L12 Ni3Co [Pm-3m]; vdW-DF-cx; total magnetic moment per atom 0.9 μ_B/atom; vs lab value: Co0.25Ni0.75 (alloy, fcc, Fm-3m): saturation moment per atom 0.876 μB (298 K)
Sr2CaRuO6 [#87]; PBEsol+SOC; total magnetic moment per atom 0.2 μ_B/atom
CeNiGe3 [#42]; r2SCAN; total magnetic moment per atom 0.2 μ_B/atom
RbCrTeS [#8]; WC; total magnetic moment per atom 0.8 μ_B/atom
Ta10CoIr [#12]; r2SCAN; total magnetic moment per atom 0.1 μ_B/atom
Mn2Pt3 [#139]; HSE06 (remark: not the ground state); total magnetic moment per atom 1.9 μ_B/atom
V2MnIr3 [P4/mmm]; WC; total magnetic moment per atom 0.4 μ_B/atom
Ba2ZnCuP2 [#187]; r²SCAN+rVV10; total magnetic moment per atom 0.1 μ_B/atom